DFT results

the Σ51 (551)[1-10] symmetric tilt grain boundary in bcc W was studied in DFT-r2SCAN, where its shortest W-W distance equals 2.44 Å.